Computed values

crystal  space group  case  lab value  functional  result
Pd6Se  R-3m, rhombohedral  -  -  GFN1-xTB (tight binding)  wavenumber of the lowest-lying optical phonon at the Brillouin zone centre (negative if imaginary) 53.49 1/cm
Na2AgCl3  P-3m1, trigonal  -  -  PBEsol0  wavenumber of the lowest-lying optical phonon at the Brillouin zone centre (negative if imaginary) 67.60 1/cm
NaH6PO6  P212121  at 7.5 GPa  NaH6PO6 (P212121) at ambient pressure: refractive index 1.4629 (at 589 nm)  DFT (r2SCAN)  wavenumber of the lowest-lying optical phonon at the Brillouin zone centre (negative if imaginary) 80.70 1/cm; mean high-frequency relative permittivity 2.371; long-wavelength index of refraction (isotropic average) 1.540
Hf2AlRbO6  P4/mmm, tetragonal  -  -  DFT-PBEsol  wavenumber of the lowest-lying optical phonon at the Brillouin zone centre (negative if imaginary) 75.77 1/cm; mean high-frequency relative permittivity 4.027; long-wavelength index of refraction (isotropic average) 2.007; Δn (n_e − n_o) 0.141
CsLaS2  R-3m  -  -  DFT-PBEsol  wavenumber of the lowest-lying optical phonon at the Brillouin zone centre (negative if imaginary) 56.39 1/cm; mean high-frequency relative permittivity 4.967; long-wavelength index of refraction (isotropic average) 2.229; Δn (n_e − n_o) -0.190
Al3Fe5  Cmmm, orthorhombic  -  -  MEAM (force field)  wavenumber of the lowest-lying optical phonon at the Brillouin zone centre (negative if imaginary) -124.4 1/cm
Ba3CaSn2O8  P-3m1  -  -  rigid-ion Morse (force field)  wavenumber of the lowest-lying optical phonon at the Brillouin zone centre (negative if imaginary) -77.27 1/cm
Al2Cu4Ni  I4mm, tetragonal  -  -  MACE-MPA-0 (machine-learned potential)  wavenumber of the lowest-lying optical phonon at the Brillouin zone centre (negative if imaginary) 103.2 1/cm
PtNaO6I  P312, trigonal  -  -  DFT-PBEsol  wavenumber of the lowest-lying optical phonon at the Brillouin zone centre (negative if imaginary) 156.3 1/cm; mean high-frequency relative permittivity 4.728; long-wavelength index of refraction (isotropic average) 2.174; Δn (n_e − n_o) -0.721
AlAu7  P2/m  -  -  EAM (force field)  wavenumber of the lowest-lying optical phonon at the Brillouin zone centre (negative if imaginary) 53.03 1/cm
Bi2Zn2KCs  P-3m1, trigonal  -  -  PET-OMat-S (machine-learned potential)  wavenumber of the lowest-lying optical phonon at the Brillouin zone centre (negative if imaginary) 25.26 1/cm
C7H11NO4  P2_1, monoclinic  -  -  PET-OMAD-S+D3(BJ) (machine-learned potential)  wavenumber of the lowest-lying optical phonon at the Brillouin zone centre (negative if imaginary) 28.66 1/cm
LiScO2  P6_3/mmc, hexagonal  -  -  AM05  wavenumber of the lowest-lying optical phonon at the Brillouin zone centre (negative if imaginary) -134.5 1/cm
Zn2CdSeTe2  P3m1, trigonal  -  -  DFT (r2SCAN)  wavenumber of the lowest-lying optical phonon at the Brillouin zone centre (negative if imaginary) 31.24 1/cm
SrLaScO4  I4mm  -  -  DFT (r2SCAN)  wavenumber of the lowest-lying optical phonon at the Brillouin zone centre (negative if imaginary) -46.01 1/cm; mean high-frequency relative permittivity 4.283; long-wavelength index of refraction (isotropic average) 2.070; Δn (n_e − n_o) 0.035
Al3GaHf2  R-3m, rhombohedral  -  -  BEEF-vdW  wavenumber of the lowest-lying optical phonon at the Brillouin zone centre (negative if imaginary) 106.4 1/cm